Computed values

## O vacancy paired with Y replacing Hf at a head-to-tail 90° domain wall parallel to (011) in the ferroelectric o-phase (Pca21) of HfO$_2$, a twin that exchanges b and c, by the operation (a,c,b), charge +1, defect at (0, 0, 0) and (0.25, -0.25, -0.25) of the non-polar parent's cell, 3-fold O site, one defect per 74 Å² of wall, wall moving with oxygen staying in its cation tetrahedron
LDA on r²SCAN+rVV10 geometries results
remark: not checked against measurements
barrier for the same area of wall without the defect: 0.088 eV

## nitrogen vacancy located in the (10-10) 180° domain wall of wurtzite-structure AlN, the zigzag inversion boundary IDB*, charge +3, one defect per 185 Å² of wall, wall moving held flat
LDA on r²SCAN+rVV10 geometries results
remark: not checked against measurements
barrier for the same area of wall without the defect: 5.791 eV

## Sc_Al + V_N complex at the (10-10)-plane 180° domain wall in wurtzite AlN, the zigzag inversion boundary IDB*, charge +1, defect at (0.333, 0.667, 0) and (0.333, 0.667, -0.5) of the non-polar parent's cell, one defect per 93 Å² of wall, wall moving held flat
PBEsol on r²SCAN+rVV10 geometries results
remark: not checked against measurements
barrier for the same area of wall without the defect: 2.868 eV

## La in place of Zr at the 180° domain wall on (010) in polar orthorhombic (Pca21) ZrO2, with the tetragonal pattern reversed and the polar layers in register, which is locally Pbca, charge -1, defect at (0, 0, 0) of the non-polar parent's cell, one defect per 54 Å² of wall, wall moving with oxygen crossing the cation plane
PBEsol on r²SCAN+rVV10 geometries results
remark: not checked against measurements
barrier for the same area of wall without the defect: 0.650 eV

## W in place of Hf at the 180° domain wall on (010) in polar orthorhombic (Pca21) HfO2, with the tetragonal pattern kept and the polar layers in register, charge +2, defect at (0, 0, 0) of the non-polar parent's cell, one defect per 53 Å² of wall, wall moving with oxygen staying in its cation tetrahedron
HSE06 on r²SCAN+rVV10 geometries results
remark: not checked against measurements
barrier for the same area of wall without the defect: 0.254 eV

## substitutional nitrogen at the O site in the 180° polarization domain wall lying on (010) in Pca2_1 Hf$_{0.5}$Zr$_{0.5}$O$_2$, with the tetragonal pattern kept and the polar layers in register, cations ordered in planes that alternate along c, charge -1, defect at (0.25, 0.25, 0.25) of the non-polar parent's cell, 4-fold O site, one defect per 53 Å² of wall, wall moving with oxygen staying in its cation tetrahedron
HSE06 on r²SCAN+rVV10 geometries results
remark: not checked against measurements
barrier for the same area of wall without the defect: 0.145 eV

## paired Y_Zr and V_O at the 180° DW on (010) in o-ZrO$_2$ (Pca2_1), with the tetragonal pattern kept and the polar layers in register, charge +1, defect at (0, 0, 0) and (0.25, -0.25, 0.25) of the non-polar parent's cell, 3-fold O site, one defect per 54 Å² of wall, wall moving with oxygen staying in its cation tetrahedron
r²SCAN on r²SCAN+rVV10 geometries results
remark: not checked against measurements
barrier for the same area of wall without the defect: 0.056 eV

## O-site vacancy at the (100)-plane 180° domain wall in Pca2₁ orthorhombic HfO$_2$, with the tetragonal pattern kept and the polar layers in register, charge 0, defect at (0.25, 0.25, 0.25) of the non-polar parent's cell, 4-fold O site, one defect per 51 Å² of wall, wall moving with oxygen staying in its cation tetrahedron
r²SCAN+rVV10 results
remark: not checked against measurements; depends on the cell's width
barrier for the same area of wall without the defect: 0.308 eV

## substitutional tungsten at the Zr site in the 180° polarization domain wall lying on (010) in Pca2_1 ZrO$_2$, with the tetragonal pattern reversed and the polar layers in register, which is locally Pbca, charge +2, defect at (0, 0, 0) of the non-polar parent's cell, one defect per 54 Å² of wall, wall moving with oxygen crossing the cation plane
PBEsol on r²SCAN+rVV10 geometries results
remark: not checked against measurements
barrier for the same area of wall without the defect: 0.650 eV

## substitutional tungsten at the Hf site in the 180° polarization domain wall lying on (010) in Pca2_1 Hf$_{0.5}$Zr$_{0.5}$O$_2$, with the tetragonal pattern kept and the polar layers in register, cations ordered in planes that alternate along c, charge +2, defect at (0, 0, 0) of the non-polar parent's cell, one defect per 53 Å² of wall, wall moving with oxygen staying in its cation tetrahedron
HSE06 on r²SCAN+rVV10 geometries results
remark: not checked against measurements
barrier for the same area of wall without the defect: 0.145 eV

## O vacancy paired with La replacing Hf at a head-to-tail 90° domain wall parallel to (011) in the ferroelectric o-phase (Pca21) of HfO$_2$, a twin that exchanges b and c, by the operation (a,c,b), charge +1, defect at (0.5, 0, 0.5) and (0.25, -0.25, 0.75) of the non-polar parent's cell, 3-fold O site, one defect per 74 Å² of wall, wall moving with oxygen staying in its cation tetrahedron
r²SCAN+rVV10 results
remark: not checked against measurements
barrier for the same area of wall without the defect: 0.069 eV

## O-site vacancy at the (010)-plane 180° domain wall in Pca2₁ orthorhombic Hf$_{0.5}$Zr$_{0.5}$O$_2$, with the tetragonal pattern kept and the polar layers in register, cations ordered in planes that alternate along c, charge +1, defect at (0.25, 0.75, 0.25) of the non-polar parent's cell, 3-fold O site, one defect per 53 Å² of wall, wall moving with oxygen staying in its cation tetrahedron
r²SCAN+rVV10 results
remark: not checked against measurements
barrier for the same area of wall without the defect: 0.141 eV